Calculated properties

crystal & space group & case & functional & frequency of the lowest Γ-point optical mode (negative values denote imaginary frequencies) [1/cm] & direction-averaged optical dielectric constant & long-wavelength index of refraction (isotropic average) \\
\hline
ScPb$_2$NbO$_6$ & No. 38 & -2% biaxial strain parallel to (001) & PBEsol & 55.42 & 6.340 & 2.518 \\